Computed values

formula; symmetry; theory; states at the Fermi level [per eV per atom]
Fe15Si; Pm-3m, cubic; r2SCAN meta-GGA; 0.51
MnPt3Cu; Cmcm, orthorhombic; r2SCAN meta-GGA; 0.48
TaPt3Zn2; P4/mmm, tetragonal; r2SCAN meta-GGA; 0.34
SrRhCuSb2; P4/nmm, tetragonal; r2SCAN meta-GGA; 0.42
MgMnPt2; Cmmm, orthorhombic; r2SCAN meta-GGA; 0.26
SrPt6Ga4; P-6m2, hexagonal; r2SCAN meta-GGA; 0.35
Hf3Zn2Ga2; Immm, orthorhombic; r2SCAN meta-GGA; 0.50
LuBe13; Fm-3c, cubic; r2SCAN meta-GGA; 0.17
La2ThRe2N6; I4/mmm, tetragonal; r2SCAN meta-GGA; 0.24
Y2Fe12As7; P-6, hexagonal; r2SCAN meta-GGA; 0.52
CaCo2GeP; I4mm, tetragonal; r2SCAN meta-GGA; 0.45
La2RuIr3Si4; P-4m2, tetragonal; r2SCAN meta-GGA; 0.49
FeCo7Ni2; P-1, triclinic; r2SCAN meta-GGA; 0.86
Mg2PdCuGa4; Amm2, orthorhombic; r2SCAN meta-GGA; 0.23
ScTiSi; P-62m, hexagonal; r2SCAN meta-GGA; 0.74
Sc2ZrGa4; I4/mmm, tetragonal; r2SCAN meta-GGA; 0.63